Nb diffusion in bulk Cu was studied in DFT-PBEsol (remark: the same calculation in r2SCAN missed its lab check), where its ΔE_sub of Nb relative to the most stable Nb state there equals 0.00 eV and its energy of the Nb_Cu–V_Cu pair relative to the most stable Nb state there equals 1.19 eV.